Si3CGe2 (space group I-4m2), B_C, 1 in every 5 substituted; PBEsol; ΔE_sub -1.0 eV
ordered Hf0.5Zr0.5Se0.5Te1.5 (space group P3m1), As_Te (site 2 of 6), 1 in every 18 substituted; PET-MAD-S 1.6 (machine-learned potential) (remark: doubtful: it includes the strain energy of another functional's geometry); ΔE_sub 0.9 eV
Pd4Y3 (space group R-3), Ni_Pd (site 2 of 3), 1 in every 16 substituted; r2SCAN+rVV10; ΔE_sub 1.3 eV
ordered Al0.5Ga1.5O3 (space group R3), Sn_Al, 1 in every 4 substituted; r2SCAN (remark: doubtful: it includes the strain energy of another functional's geometry); ΔE_sub 6.5 eV
AlN (space group Fm-3m), Sr_Al, 1 in every 27 substituted; SevenNet-l3i5 (machine-learned potential); ΔE_sub 6.8 eV
Cu2O (space group Pn-3m), F substituting for O, 1 in 8; PBE+D3(BJ); ΔE_sub 1.2 eV
ordered Al0.2Sc0.8N (space group I4/m), C_N (next to 2 Al and 4 Sc), 1 in every 15 substituted; MACE-MPA-0 (machine-learned potential); ΔE_sub 3.5 eV
Li2TaNbO6 (space group R-3), Zr substituting for Ta, 1 in 4; vdW-DF-C09 (remark: doubtful: it includes the strain energy of another functional's geometry); ΔE_sub 1.5 eV
NaAu2 (space group Fd-3m), Ag substituting for Au, 1 in 16; PET-MAD-S 1.6 (machine-learned potential); ΔE_sub 0.3 eV
Ga2InAs3 (space group P21), Zn_Ga (site 1 of 2), 1 in every 8 substituted; PET-OMat-S (machine-learned potential); ΔE_sub 0.4 eV
Al2Ga3InN6 (space group Pm), Sc_Al (site 2 of 2), 1 in every 4 substituted; r2SCAN; ΔE_sub -0.1 eV
Nb2TiN3 (space group P21/m), Bi_Ti, 1 in every 4 substituted; r2SCAN+D3(BJ) (remark: doubtful: it includes the strain energy of another functional's geometry); ΔE_sub 8.1 eV
NbWSe3Te (space group P3m1), P substituting for Se (site 3 of 3), under -1% of biaxial strain in the (0001) plane, 1 in 12; PET-OMAD-S (machine-learned potential) (remark: doubtful: it includes the strain energy of another functional's geometry); ΔE_sub 0.9 eV
ordered Hg0.25Zn0.75S0.5Te0.5 (space group P3m1), I_Te (site 1 of 4), 1 in every 12 substituted; LDA (remark: doubtful: it includes the strain energy of another functional's geometry); ΔE_sub 0.2 eV
AuNa3S2 (space group R-3c), Ni_Au, 1 in every 4 substituted; PET-OMat-S (machine-learned potential); ΔE_sub 1.0 eV
Al2Ga2NP3 (space group C2), Ge_N, 1 in every 4 substituted; MACE-MPA-0+D3(BJ) (machine-learned potential); ΔE_sub 2.6 eV